WC gives GaFe (Cmcm, No. 63) (remark: not the ground state) a DOS near E_F (about ±0.2 eV) of 0.871 states/eV per atom, a ⟨v_F⟩ of 2.783 10⁵ m/s, an electron spin polarization in an energy window around E_F of -51.81 % and a largest local magnetic moment (spin contribution) of 2.014 μB.

PBEsol+SOC gives CuRh₂Sc (P4/mmm, No. 123) a DOS near E_F (about ±0.2 eV) of 1.239 states/eV per atom.

DFT (PBEsol) gives hcp Pb (P63/mmc) a DOS near E_F (about ±0.2 eV) of 0.535 states/eV per atom, a ⟨v_F⟩ of 11.93 10⁵ m/s, a Voigt–Reuss–Hill shear modulus of 13.38 GPa, an E_Hill of 36.76 GPa, an elastic stiffness coefficient c11 of 68.48 GPa and an elastic stiffness coefficient c12 of 44.38 GPa. In the lab, Pb (Fm-3m) shows a shear modulus of 5.4 GPa and a Young's modulus of 16 GPa (thin rod).

AM05+SOC gives AlPt₂Mg (I4/mmm, No. 139) a DOS near E_F (about ±0.2 eV) of 0.261 states/eV per atom and a ⟨v_F⟩ of 8.888 10⁵ m/s.

r²SCAN-L gives InNi₂Y (R3̄m, No. 166) a DOS near E_F (about ±0.2 eV) of 0.628 states/eV per atom and a ⟨v_F⟩ of 4.853 10⁵ m/s.

DFT (r2SCAN) predicts that Zn₆ZrLu (P6̄m2, No. 187) has a DOS near E_F (about ±0.2 eV) of 0.381 states/eV per atom.

DFT (PBEsol) predicts that AlGa₃NAs₃ (Pmm2, No. 25) has a DOS near E_F (about ±0.2 eV) of 0.037 states/eV per atom.

WC predicts that TaPd (P4/mmm) has a DOS near E_F (about ±0.2 eV) of 0.745 states/eV per atom, a ⟨v_F⟩ of 5.181 10⁵ m/s, a Voigt–Reuss–Hill shear modulus of 81.22 GPa, an E_Hill of 218.6 GPa, an elastic stiffness coefficient c11 of 415.2 GPa and an elastic stiffness coefficient c12 of 114.9 GPa.

DFT (PBEsol) predicts that antiperovskite AlLa₃C has a DOS near E_F (about ±0.2 eV) of 0.809 states/eV per atom.

DFT (r2SCAN) gives TiZrHf₂N₂ (Amm2, No. 38) a DOS near E_F (about ±0.2 eV) of 0.411 states/eV per atom, an intraband plasma frequency ω_p (isotropic average) of 3.823 eV and an orientation-averaged ρλ product of 15.43 10⁻¹⁶ Ω m².

hybrid DFT (HSE06) gives AlPt₂TiSr (I4̄m2, No. 119) a DOS near E_F (about ±0.2 eV) of 0.725 states/eV per atom.

rVV10 predicts that V3S2 (I4/mmm) (on the lattice of Ta3S2) has a DOS near E_F (about ±0.2 eV) of 1.004 states/eV per atom.

WC gives InZr₂N (P6₃/mmc, No. 194) a DOS near E_F (about ±0.2 eV) of 0.415 states/eV per atom.

r²SCAN+rVV10 gives Co₃NbTi₄ (P4/mmm, No. 123) (remark: doubtful: the cells may be in different spin or electronic states, so their differences needn't come from the stated change) a DOS near E_F (about ±0.2 eV) of 0.722 states/eV per atom.

OFR2 predicts that Ni₃Sr₂P₄ (P4̄m2, No. 115) (lattice fixed to that of Ca₂Ni₃P₄) has a DOS near E_F (about ±0.2 eV) of 0.465 states/eV per atom.

HSEsol predicts that Ti₅Rh₄Ru (P4/mmm, No. 123) has a DOS near E_F (about ±0.2 eV) of 0.749 states/eV per atom.

HISS gives CuZn₂ (P4/nmm, No. 129) a DOS near E_F (about ±0.2 eV) of 0.166 states/eV per atom.

DFT (r2SCAN) gives CuNiBa₂ (R3m, No. 160) (lattice fixed to that of Ba₂PtCu) a DOS near E_F (about ±0.2 eV) of 0.890 states/eV per atom, a ⟨v_F⟩ of 3.249 10⁵ m/s, an intraband plasma frequency ω_p (isotropic average) of 3.157 eV, an in-plane Drude plasma frequency of 3.250 eV, a Drude plasma energy ħω_p along the c axis of 2.962 eV and an orientation-averaged ρλ product of 18.98 10⁻¹⁶ Ω m².

BEEF-vdW predicts that AuAs (Cmcm, No. 63) has a DOS near E_F (about ±0.2 eV) of 0.411 states/eV per atom and a ⟨v_F⟩ of 6.030 10⁵ m/s.

optB86b-vdW predicts that MoVS2Se2 (P3m1) (at 3 GPa) has a DOS near E_F (about ±0.2 eV) of 0.347 states/eV per atom, an electron spin polarization in an energy window around E_F of -34.96 % and a largest local magnetic moment (spin contribution) of 0.662 μB.

revTPSS gives TiTaNi (Fmmm) a DOS near E_F (about ±0.2 eV) of 1.043 states/eV per atom.

optB86b-vdW gives Mo₄Si₃Ge (C2/m, No. 12) a DOS near E_F (about ±0.2 eV) of 0.738 states/eV per atom.

DFT (r2SCAN) predicts that Mg2Zn3Al (R-3m) has a DOS near E_F (about ±0.2 eV) of 0.303 states/eV per atom, an intraband plasma frequency ω_p (isotropic average) of 6.823 eV, an in-plane Drude plasma frequency of 6.778 eV, a Drude plasma energy ħω_p along the c axis of 6.911 eV, an orientation-averaged ρλ product of 10.88 10⁻¹⁶ Ω m² and a resistivity–mean free path product in the basal plane of 11.23 10⁻¹⁶ Ω m².

r²SCAN+SOC predicts that RuAl (ruthenium aluminide) (P2/m, No. 10) (lattice fixed to that of AgAl) has a DOS near E_F (about ±0.2 eV) of 0.933 states/eV per atom.

DFT (PBEsol) gives CaPdPtGe2 (I-4m2) a DOS near E_F (about ±0.2 eV) of 0.530 states/eV per atom, an intraband plasma frequency ω_p (isotropic average) of 5.160 eV, an in-plane Drude plasma frequency of 5.088 eV, a Drude plasma energy ħω_p along the c axis of 5.300 eV, an orientation-averaged ρλ product of 11.48 10⁻¹⁶ Ω m² and a resistivity–mean free path product in the basal plane of 10.90 10⁻¹⁶ Ω m².

DFT (PBEsol) predicts that NbW2C2 (R-3m) has a DOS near E_F (about ±0.2 eV) of 0.406 states/eV per atom, a Voigt–Reuss–Hill shear modulus of 166.4 GPa, an E_Hill of 427.5 GPa, an elastic stiffness coefficient c11 of 577.5 GPa, an elastic stiffness coefficient c12 of 184.1 GPa and an elastic stiffness coefficient c13 of 224.5 GPa.

hybrid DFT (HSE06) predicts that TaAu3 (P4/mmm) has a DOS near E_F (about ±0.2 eV) of 0.409 states/eV per atom and a ⟨v_F⟩ of 8.745 10⁵ m/s.

AM05 predicts that Pd₇Ti (Fm3̄m, No. 225) (+3% (001) biaxial strain) has a DOS near E_F (about ±0.2 eV) of 1.071 states/eV per atom.

DFT (PBEsol) gives RhTi₃ (Cmcm, No. 63) a DOS near E_F (about ±0.2 eV) of 1.025 states/eV per atom, a Voigt–Reuss–Hill shear modulus of 63.25 GPa, an E_Hill of 167.3 GPa, a Poisson's ratio (Voigt–Reuss–Hill average) of 0.323, an isotropic aggregate V_P of 5.989 km/s and an isotropic aggregate V_S of 3.063 km/s.

DFT (PBEsol) predicts that Sn₃Ge₅ (Cm, No. 8) (+3% (001) biaxial strain, out-of-plane dimension fixed) has a DOS near E_F (about ±0.2 eV) of 0.089 states/eV per atom, an elastic strain energy of 18.47 meV per atom and a mean biaxial stress (tension positive) of 3.395 GPa.

revTPSS gives Ta3Ag (Cmmm) a DOS near E_F (about ±0.2 eV) of 0.808 states/eV per atom and a ⟨v_F⟩ of 3.949 10⁵ m/s.

DFT-LDA gives MoCrSi₃C₅ (R3m, No. 160) a DOS near E_F (about ±0.2 eV) of 0.226 states/eV per atom, an electron spin polarization in an energy window around E_F of 23.73 % and a largest local magnetic moment (spin contribution) of 1.890 μB.